## Na3NiO2 [#136]
DFT-PBEsol results
E_form: -1.03 eV/atom

## WSn3S2Se6 [#156]
DFT (LDA) results
remark: doubtful: it includes the strain energy of another functional's geometry
E_form: -0.18 eV/atom

## Na4Al3Ge [Pmm2]
DFT-r2SCAN results
E_form: 0.08 eV/atom

## NbWAgCu [#25]
DFT-HSE06 results
remark: doubtful: it includes the strain energy of another functional's geometry
E_form: 0.50 eV/atom

## CuAgSiSSe2 [#4]
PET-MAD-S 1.6+D3(BJ) (machine-learned potential) results
E_form: -0.39 eV/atom

## CSe2 [#136]
r²SCAN+rVV10 results
E_form: 0.70 eV/atom

## TiPt3 [#59]
DFT-r2SCAN results
E_form: -0.88 eV/atom

## TiRuCu [I4mm]
AM05 results
E_form: -0.21 eV/atom

## Hg4Zn4S7Se [#156]
PET-OMat-S (machine-learned potential) results
remark: doubtful: it includes the strain energy of another functional's geometry
E_form: -0.42 eV/atom

## Nb3Ta5 [#123]
DFT-r2SCAN results
E_form: 0.00 eV/atom

## La2Ir4GaPb3 [P-4m2]
r²SCAN+SOC results
E_form: -0.34 eV/atom

## Ni2P [#140]
AM05 results
remark: doubtful: it includes the strain energy of another functional's geometry
E_form: -0.36 eV/atom
expt.: Ni2P (P-62m): formation enthalpy -44 kcal/mol (298 K)

## AgTlBr2Cl2 [#8]
r²SCAN+D3(BJ) results
E_form: -0.77 eV/atom

## Y5Ge2O12 [C2/m]
BEEF-vdW results
E_form: -2.97 eV/atom

## PbO2 [#141]
DFT-r2SCAN results
E_form: -0.92 eV/atom
expt.: PbO2 (plattnerite, P42/mnm): formation enthalpy -277.4 kJ/mol, or -0.9584 eV/atom (298.15 K)

## ZnAl2GeO6 [R3]
DFT-PBEsol results
E_form: -2.40 eV/atom

## KLuFeCl6 [P312]
WC results
remark: doubtful: it includes the strain energy of another functional's geometry
E_form: -1.91 eV/atom

## NaAlAsH [#186]
DFT-r2SCAN results
E_form: -0.55 eV/atom

## Au2CuIn [#119]
PET-OMAD-S (machine-learned potential) results
E_form: -0.10 eV/atom

## IrRu7 [#225]
DFT-PBEsol results
E_form: 0.06 eV/atom

## RbMoBr6 [#166]
LAK results
remark: doubtful: it includes the strain energy of another functional's geometry
E_form: -1.13 eV/atom

## Ti3MoCu2 [#164]
DFT-r2SCAN results
E_form: -0.08 eV/atom

## Mg2SnSiAs4 [#121]
DFT (LDA) results
remark: doubtful: it includes the strain energy of another functional's geometry
E_form: -0.25 eV/atom

## ZnAsP [#160]
DFT-PBEsol results
E_form: 0.14 eV/atom